Computed values

* CaSr2F6 [I4/mmm]: r²SCAN theoretical E_g 7.62 eV